Calculated properties

r2SCAN+rVV10 run on VO₄Cl in Cmc2₁, orthorhombic finished: magnetic moment per atom = 0.00 Bohr magnetons per atom
r²SCAN run on A15 Nb3Si in Pm-3n finished: magnetic moment per atom = 0.00 Bohr magnetons per atom
r²SCAN run on NbNaN₂ in P2/c, monoclinic finished: magnetic moment per atom = 0.00 Bohr magnetons per atom
r²SCAN run on ReRbO₃ in Pm3̄m, cubic (remark: the magnetic order is undecided) finished: magnetic moment per atom = 0.00 Bohr magnetons per atom
r²SCAN run on AgSr in Cmcm, orthorhombic finished: magnetic moment per atom = 0.00 Bohr magnetons per atom
r²SCAN run on Sr3SnSe2S2 in Fmm2 finished: magnetic moment per atom = 0.00 Bohr magnetons per atom
r2SCAN+rVV10 run on V₂BaTl₂Rb₂O₈ in R3̄m, rhombohedral finished: magnetic moment per atom = 0.00 Bohr magnetons per atom
r²SCAN run on Cu₄CaAs₂ in R3̄m, rhombohedral finished: magnetic moment per atom = 0.00 Bohr magnetons per atom
r2SCAN+rVV10 run on Tl2PtS2 in Cmc21 finished: magnetic moment per atom = 0.00 Bohr magnetons per atom
r²SCAN run on Mg2IrH2 in Cmmm finished: magnetic moment per atom = 0.00 Bohr magnetons per atom
r2SCAN+rVV10 run on tetragonal tungstic oxide in P4/nmm, tetragonal finished: magnetic moment per atom = 0.00 Bohr magnetons per atom
r²SCAN run on NaAlH₄ (sodium aluminium hydride) in I4₁/a, tetragonal finished: magnetic moment per atom = 0.00 Bohr magnetons per atom